First-principles data

compound & symmetry & theory & average Sr nearest-neighbor distance [Å] \\
\hline
LiSr4GaAs4 & Cm & DFT-PBE & 3.052 \\